CH2C(CH2)NH2 adsorbate on a Ni/Si-terminated NiSi(010) slab (bulk axes b < a < c)
functional: rev-vdW-DF2
remark: this method missed its lab check
formation energy (against CH4(g), NH3(g) and H2(g)): 1.54 eV

bare a-HfO2, reacted H2S (split into SH (on Hf) and H (on O)), adsorbate coverage of 0.84 per nm²
functional: r2SCAN on r2SCAN+rVV10 geometries
remark: one small patch, and a learned potential made the glass; other products may be lower
shift of the vacuum level by the adsorbate (relative to the adsorbate-free surface): 0.13 eV

gaseous BCpMe2, name: (cyclopentadienyl)dimethylborane
functional: ωB97M-V//ωB97X-D3(BJ)
C 2p share of the extra electron's orbital in the relaxed anion: 73 %
B 2p share of the extra electron's orbital in the relaxed anion: 13 %
H 1s share of the extra electron's orbital in the relaxed anion: 8 %
share of the extra electron's orbital in the relaxed anion that lies outside the free atoms' occupied shells: 5 %
root-mean-square radius of the extra electron's orbital in the relaxed anion: 2.1 Å

reaction Ni(CH2CHCH2)(Cp)* → Ni(CH2CHCH2)* + (Cp)* on Ni-terminated δ-Ni2Si(100) (axes b < a < c) precovered with 22.9 Ni per nm², in-plane cell area 1.05 nm²
functional: harmonic transition-state theory on optB88-vdW//rev-vdW-DF2
remark: the same calculation in rev-vdW-DF2 missed its lab check on clean surfaces' barriers; an adsorbate's ring lies on the surface, and has nearly left its metal; an adsorbed state may be short-lived; the program warned about an electronic state; may be too fast, as any rise to the separated fragments isn't counted
log10 of the forward rate constant in s⁻¹ (200 °C): 9.6
log10 of the forward rate constant in s⁻¹ (300 °C): 10.1
log10 of the forward rate constant in s⁻¹ (400 °C): 10.4

amorphous InGaZnO_x (In/Ga/Zn molar ratio 1/4/1), Ga atom (bonded to 5 O at 1.86 to 2.00 Å), defect-free, melt-quenched sample 3
functional: r²SCAN
remark: such values missed their lab check; a learned potential made the glass
quadrupole coupling C_Q of ⁷¹Ga: 10.8 MHz
field-gradient asymmetry η: 0.49

amorphous indium-zinc oxide (2:1 In:Zn), Zn atom (bonded to 5 O at 1.98 to 2.40 Å), defect-free, melt-quenched sample 4
functional: r²SCAN
remark: such values missed their lab check; a learned potential made the glass
quadrupole coupling C_Q of ⁶⁷Zn: -16.7 MHz
field-gradient asymmetry η: 0.73

zinc-blende AlAs (F-43m), O on As's site next to Si on Al's site, charge 0, C3v symmetry, local vibrational mode: the highest of 8, 2-fold degenerate
functional: r²SCAN
harmonic wavenumber: 502 cm-1
harmonic wavenumber (64-site cell, one k-point): 506 cm-1
harmonic wavenumber (¹⁸O in place of ¹⁶O at the defect's O): 481 cm-1

vanadium aluminium carbide (V2AlC) (P63/mmc), cadmium-for-carbon substitution (Cd_C)
functional: optB86b-vdW on r2SCAN geometries
remark: not checked against measurements
solution energy (against bulk Cd and diamond): 8.61 eV